Simulation summary

| compound | space group | system | functional | remark | result |
|---|---|---|---|---|---|
| Sn_Si in CoSi(100) (Co/Si-terminated, site depth 4.4 Å) | - | - | RPBE on rescaled rev-vdW-DF2 geometries | the same calculation in rev-vdW-DF2 missed its lab check on pure metals; the clean slab may be magnetic | substitution energy (Sn taken from solid α-Sn, Si returned to solid Si) 2.53 eV |
| the gas-phase reaction HfH3 → HfH2 + H | - | - | PBE0-D3(BJ) | - | Hf-H distance to the leaving ligand in the reactant 1.845 Å; total Wiberg-Mayer bond order to the leaving ligand 0.86; relaxed force constant of the bond that breaks 165 N/m; Bader charge on the leaving ligand in the reactant -0.58 e; electronic dissociation energy to unrelaxed fragments 325 kJ/mol |
| rutile TiO2 | P42/mnm, tetragonal | Gd incorporated on the Ti sublattice | HSE06 | the host's gap is unsure; not checked against measurements; 4f levels left out | transition level above valence band (+1/-1) 0.78 eV; transition level below conduction band (+1/-1) 2.63 eV |
| aqueous oxidation of the Si-Si bond of SiH2-SiH2 in the ring SiH2(SiH2)4 (a cluster model of amorphous silicon) by HO2⁻ | - | 3 extra explicit H2O, [etchant] = 1 M, multistep oxidation pathway | PBE0-D3(BJ)/SMD//B3LYP-D4 | this method missed its lab check | Gibbs energy barrier at 25 °C (largest rise from the reactants or any minimum reached first) 45.0 kJ/mol; log10 of the Eyring rate per bond in s⁻¹ (25 °C, 1 mol/L of etchant) 4.9 |
| the reaction Rh(C2H4)2(Cp)* + O* → Rh(C2H4)2* + cyclo[CH(O)CHCHCHCH]* on Rh(111) | - | - | harmonic transition-state theory on optB88-vdW//rev-vdW-DF2 | the same calculation in rev-vdW-DF2 missed its lab check on barriers; the barrier may be too low, as DFT didn't follow the whole path; only an estimate, as no saddle converged | log10 of the backward rate constant in s⁻¹ (300 °C, per site at unit coverages) -0.2 |
| Al2O3/SiO2 bilayer on (001) silicon | - | model's 41 O atoms bonded to three Al in the amorphous Al2O3 in a stack | PBEsol on HSE06 geometries | atoms' shifts narrowly missed their lab check; one small model of the interface; includes this model's interface dipole | mean initial-state O 1s binding-energy shift (relative to the mean line inside the amorphous SiO2 on the channel's upper face) -0.22 eV; lowest initial-state O 1s binding-energy shift (relative to the mean line inside the amorphous SiO2 on the channel's upper face) -1.08 eV; highest initial-state O 1s binding-energy shift (relative to the mean line inside the amorphous SiO2 on the channel's upper face) 0.68 eV |
| β-Si3N4 (0001) surface with NH2 and NH densities of 6.0 and 6.0 nm⁻², respectively | - | reaction N-ZrCl3* + NH3 → N-ZrCl2(NH2)* + HCl (co-reactant's ligand exchange; following N-H* + ZrCl4 → N-ZrCl3* + HCl; the grafted Zr is bonded to one N and three NH2 of the surface), surface cell area 1.50 nm² | r2SCAN+rVV10 | - | zero-point correction to the adsorption energy before reaction 0.07 eV; zero-point correction to the reaction energy (from the separated reactants to the separated products) -0.11 eV |
| amorphous multicomponent oxide with In, Ga and Zn cations in a mole ratio of 4:1:1 | - | O atom (bonded to 3 In; to 4 In without the defect; 3.24 Å from the defect) at an O vacancy holding one H (charge -1; as H on metal; the missing O was bonded to 2 In and 1 Ga; nearest metals In at 1.7 Å, In at 1.8 Å, In at 2.1 Å, In at 3.0 Å and In at 3.6 Å) | HSE06 on r2SCAN geometries | such values missed their lab check; a learned potential made the glass; it may ionize in a larger cell; metals trap two of the electrons, and in HSE06 such forms are almost never as stable as charge +1 | quadrupole coupling C_Q of ¹⁷O 4.68 MHz |
| the gas-phase dissociative electron attachment e⁻ + InH(NEtMe) → InH⁻ + NEtMe | - | - | PBE0-D3(BJ)//ωB97X-D3(BJ) | not checked against measurements | thermochemical threshold energy at 0 K 0.68 eV |
| O vacancy with added H near the amorphous HfO2/amorphous InGaZn4O7 interface | - | 1.8 Å deep in a-HfO2, measured from interface 1 | HISS | one site in one model; one charge is only metastable; the passivant doesn't stay bonded at the defect; includes a wider rearrangement of the stack; the same calculation in HSE06 missed its lab check | transition level above valence band of amorphous InGaZn4O7 (+3/+2) 6.34 eV; transition level above valence band of amorphous InGaZn4O7 (+3/+1) 4.04 eV |
| the gas-phase reaction IrF3 → IrF2 + F | - | - | PBE0-D3(BJ) | - | Ir-F distance to the leaving ligand in the reactant 1.843 Å; total Wiberg-Mayer bond order to the leaving ligand 0.82; relaxed force constant of the bond that breaks 472 N/m; Bader charge on the leaving ligand in the reactant -0.50 e; electronic dissociation energy to unrelaxed fragments 321 kJ/mol |
| gaseous PMe | - | name: methylphosphorus | CCSD(T)//ωB97X-D3(BJ) | not checked against measurements | vertical ionization energy 9.07 eV; adiabatic ionization energy 8.89 eV; vertical electron affinity 0.52 eV; adiabatic electron affinity 0.60 eV; anion vertical detachment energy 0.59 eV |
| substitutional nitrogen impurity (N_O) in amorphous In-Ga-Zn-O of composition In:Ga:Zn = 1:2:1 | - | site: O, original neighbors: Ga 1.84 Å, Ga 1.93 Å, In 2.10 Å, Zn 2.30 Å | r²SCAN | a learned potential made the glass; not checked against measurements, and a related check on crystals missed; the RPA puts such levels lower in energy; one site in one model | transition level below conduction band (+1/-1) 0.89 eV |
| O-site F in amorphous In-Zn mixed oxide ([In]:[Zn] = 1:1) | - | EF = E_CBM, μ referenced to ½F2 and ½O2 | HISS | a learned potential made the glass; not checked against measurements; the sites that gave a value needn't be typical; some sites trap no further electrons; some of its traps are shallow in r2SCAN, and may ionise in a larger cell | standard deviation over sites of the formation energy (charge -1) 1.17 eV |
| W native oxide, modeled as a-WO3 with 4.1 OH/nm² | - | reaction O-[C3H9Si]* + HfCl4 → O-HfCl3* + [C3H9Si]Cl at a full inhibitor layer of (dimethylamino)trimethylsilane (bound by SiMe3(NMe2) + H* → SiC3H9* + C2H7N; 2.7 per nm²), 10 Pa gas pressure, 1.46 nm² cell | transition-state theory on rev-vdW-DF2//r2SCAN+rVV10 | not checked against measurements; from a constrained structure, not a true saddle; one patch of a glass that a learned potential made; with estimated vibrations | log10 of the net rate per site in s⁻¹, ignoring competing reactions (150 °C) -23.4; log10 of the net rate per site in s⁻¹, ignoring competing reactions (250 °C) -19.1; log10 of the net rate per site in s⁻¹, ignoring competing reactions (350 °C) -16.2 |
| bare Mo(110) slab | - | surface Mo atom (bonded to 10 Mo, and to O of the adsorbate; 0.2 Å above the adsorbate-free surface's top heavy atom) beside intact adsorbed benzaldehyde, adsorption density 0.89 nm⁻² | r2SCAN ΔSCF on r2SCAN+rVV10 geometries | its lab check passed, but had no case like this | core-level Mo 3d5/2 binding energy (from the Fermi level, calibrated to one measured line) 228.18 eV; core-level Mo 3d5/2 binding-energy shift (relative to the substrate's own line) 0.28 eV; initial-state part of the Mo 3d5/2 shift (relative to the substrate's own line) 0.41 eV; final-state (screening) part of the Mo 3d5/2 shift (relative to the substrate's own line) -0.13 eV |
| gaseous SiF3(OEt) | - | name: ethoxytrifluorosilane | B2GP-PLYP-D3(BJ)//ωB97X-D3(BJ) | not checked against measurements; the ion is at best metastable | anion vertical detachment energy 1.68 eV |
| (In, Nb) co-doped monoclinic HfO2 (P21/c) with 3.12% In and 3.12% Nb on the cation sites | - | relaxed lattice parameters and positions (zero stress), one Hf30InNbO64 SQS, no configurational averaging | HSE06 | not checked against measurements | shortest edge of the pseudocubic cell 5.125 Å; middle edge of the pseudocubic cell 5.170 Å; longest edge of the pseudocubic cell 5.303 Å |
| slab model of the orthorhombic Pca21 ZrO2 (110) surface (free-standing, 8 cation layers) | - | polar c axis, coverage of 3 H2O per 37 Å² on each face | r2SCAN+rVV10 | this method missed its lab check | surface energy (mean of both faces, relative to the crystal and free H2O at 0 K) -0.32 J/m²; energy change from the bare film (per H2O taken up, negative if favorable) -1.705 eV |
| AlN(0001), with NH2 on three in four of the top Al atoms and NH3 on the rest | - | reaction NH2* + butanal → N=C4H8* + H2O, 1.00 nm² cell | HSE06-D3(BJ)//r2SCAN+rVV10 | not checked against measurements; other bonds change too; the polar slab has an unscreened field | reaction energy (from the separated reactants to the adsorbed products) -0.13 eV; reaction energy (from the separated reactants to the separated products) 0.14 eV; desorption energy of the gaseous product 0.27 eV |
| distorted form of the adsorbate-free c-TaN(100) surface | - | Si atom (in C3H9Si; bonded to 3 C, and to Ta of the surface) of reacted SiMe3Cl (split into C3H9Si (on Ta) and Cl (on Ta)), adsorption density 0.65 nm⁻² | r2SCAN ΔSCF on r2SCAN+rVV10 geometries | not checked against measurements; the thin slab distorts; the surface is metastable, as it has a lower form; the slab is probably too thin, so it may be 0.4 eV off; other products may be lower | core-level Si 2p3/2 binding-energy shift (relative to Si bonded to 3 C and Cl in gaseous SiMe3Cl, after adding the adsorbate-free surface's work function) -4.23 eV; initial-state part of the Si 2p3/2 shift (relative to Si bonded to 3 C and Cl in gaseous SiMe3Cl, after adding the adsorbate-free surface's work function) -1.80 eV; final-state (screening) part of the Si 2p3/2 shift (relative to Si bonded to 3 C and Cl in gaseous SiMe3Cl, after adding the adsorbate-free surface's work function) -2.43 eV |
| HfZrO4 | Pc | W on Hf's site, net spin 1 μB at charge +1 and 2 μB at charge 0 | HISS | - | mass-weighted displacement ΔQ between the charge states (+1/0) 1.56 amu^½ Å; largest displacement of an atom between the charge states (+1/0) 0.11 Å |
| gas-phase dissociative ionization e⁻ + TiCl3(OPh) → TiCl2(OPh) + Cl⁺ + 2 e⁻ | - | - | r2SCAN-D4//ωB97X-D3(BJ) | not checked against measurements | thermochemical threshold energy at 0 K 17.29 eV |
| amorphous In-Ga-Zn oxide (In:Ga:Zn = 3:1:1) | - | O atom (bonded to 3 In and 1 Ga at 1.87 to 2.22 Å), defect-free, quenched sample 3 | r²SCAN | such values missed their lab check; a learned potential made the glass; the sign means little, as η is near 1 | quadrupole coupling C_Q of ¹⁷O 2.31 MHz; field-gradient asymmetry η 0.98 |